First-principles data

[DFT (LDA)] Zn3SeTe2 (Cc), (010) surface, 18.8 Å film (remark: doubtful: it includes the strain energy of another functional's geometry): surface energy = 0.45 J/m²
[DFT (r2SCAN)] (110)-oriented MoPt2SiGe2 surface (Pmc21, orthorhombic), 9.9 Å thick: surface energy = 1.77 J/m²
[AM05] (11-20)-oriented Ti4SnBiN2 surface (P-6m2, hexagonal), 8.0 Å thick (remark: doubtful: it includes the strain energy of another functional's geometry): surface energy = 1.55 J/m²
[hybrid DFT (HSE06)] (100)-oriented Ti2NbAl5 surface (I4/mmm, tetragonal), 7.8 Å thick (remark: doubtful: it includes the strain energy of another functional's geometry): surface energy = 1.82 J/m²
[DFT-PBEsol] (110)-oriented Hf2Nb2CN3 surface (P2/m, monoclinic), 13.3 Å thick: surface energy = 2.33 J/m²
[r²SCAN+SOC] (001)-oriented lanthanum vanadate surface (I41/a, tetragonal), 5.9 Å thick (remark: doubtful: it includes the strain energy of another functional's geometry): surface energy = 0.70 J/m²
[DFT-PBEsol] (100)-oriented Cd4ZnTe5 surface (I-4, tetragonal), 15.2 Å thick: surface energy = 0.51 J/m²
[r²SCAN+rVV10] (001)-oriented CaNiGa2 surface (Cmcm, orthorhombic), 13.8 Å thick: surface energy = 1.46 J/m²
[SevenNet-0 (machine-learned potential)] L12 CrPt3 (Pm-3m), (111) surface, 4.5 Å film: surface energy = 1.34 J/m²
[HSEsol+SOC] (110)-oriented Ta2Co2AlSb surface (I-42d, tetragonal), 10.2 Å thick (remark: doubtful: it includes the strain energy of another functional's geometry): surface energy = 2.75 J/m²
[PBEsol+D3] (010)-oriented Cd5ZnO6 surface (C2/m, monoclinic), 4.9 Å thick (remark: doubtful: it includes the strain energy of another functional's geometry): surface energy = 1.79 J/m²
[HISS+SOC] (110)-oriented SrGaBi surface (Pnma, orthorhombic), 8.4 Å thick (remark: doubtful: it includes the strain energy of another functional's geometry): surface energy = 0.54 J/m²
[SevenNet-l3i5 (machine-learned potential)] (100)-oriented FeCoPt2 surface (I4/mmm, tetragonal), 9.4 Å thick: surface energy = 2.12 J/m²
[vdW-DF3-opt1] michenerite (PdBiTe), (001) face, 13.3 Å thick (remark: doubtful: it includes the strain energy of another functional's geometry): surface energy = 0.64 J/m²
[PET-OMAD-S (machine-learned potential)] AgInBi (Immm), (100) surface, 8.3 Å film: surface energy = 0.66 J/m²
[DFT-PBEsol] (010)-oriented Hf4CN surface (Cmmm, orthorhombic), 3.8 Å thick: surface energy = 2.32 J/m²
[DFT-PBEsol] (10-10)-oriented 3R-copper gallium oxide surface, 4.3 Å thick: surface energy = 1.83 J/m²
[PET-OMat-S (machine-learned potential)] CePtBi (F-43m), (110) surface, 9.6 Å film: surface energy = 0.73 J/m²
[DFT-PBEsol] (010)-oriented HgZnS2 surface (Pna21, orthorhombic), 7.9 Å thick: surface energy = 0.32 J/m²
[DFT (r2SCAN)] (11-20)-oriented GaAl3P3As surface (P3m1, trigonal), 7.8 Å thick: surface energy = 0.84 J/m²
[DFT (r2SCAN)] CaRuGa2 (R-3m), (11-20) surface, 10.5 Å film: surface energy = 1.34 J/m²
[DFT (r2SCAN)] (110)-oriented Hf2NiC surface (Cmcm, orthorhombic), 16.4 Å thick: surface energy = 2.71 J/m²
[r²SCAN+SOC] (100)-oriented InGa2P2Sb surface (Imm2, orthorhombic), 8.1 Å thick (remark: doubtful: it includes the strain energy of another functional's geometry): surface energy = 0.56 J/m²
[DFT (r2SCAN)] Sc4Zn3Si (R-3m), (10-10) surface, 4.0 Å film: surface energy = 1.43 J/m²
[DFT-PBEsol] LuTeH (P-6m2), (11-20) surface, 3.9 Å film: surface energy = 0.69 J/m²
[hybrid DFT (HSE06)] (11-20)-oriented Au2Sb surface (P63/mmc, hexagonal), 4.2 Å thick (remark: doubtful: it includes the strain energy of another functional's geometry): surface energy = 0.37 J/m²
[DFT-PBEsol] (10-10)-oriented IrGa2 surface (P-62m, hexagonal), 18.4 Å thick: surface energy = 1.49 J/m²
[DFT (LDA)] Mg5Au3 (I4/mcm), (101) surface, 11.9 Å film (remark: doubtful: it includes the strain energy of another functional's geometry): surface energy = 1.07 J/m²
[vdW-DF3-opt1] V3AsN (Cmcm), (110) surface, 11.7 Å film (remark: doubtful: it includes the strain energy of another functional's geometry): surface energy = 2.14 J/m²
[hybrid DFT (HSE06)] (001)-oriented bismuth oxysulfide surface (Pnnm, orthorhombic), 9.5 Å thick: surface energy = 0.61 J/m²
[rev-vdW-DF2] (010)-oriented La2GaAl5 surface (Amm2, orthorhombic), 9.9 Å thick (remark: doubtful: it includes the strain energy of another functional's geometry): surface energy = 1.33 J/m²
[MACE-MPA-0 (machine-learned potential)] IrO2 (P42/mnm), (101) surface, 10.3 Å film: surface energy = 1.73 J/m²